DFT results

At the PBEsol level, Al1 In2 N4 Sc1 (I-4) shows an elastic constant C13 of 131.5 GPa, an elastic constant C33 of 202.5 GPa, an elastic constant C44 of 84.47 GPa, a Poisson's ratio (Hill average) of 0.331, a longitudinal speed of sound in a polycrystal of 6.533 km/s and a transverse speed of sound in a polycrystal of 3.283 km/s.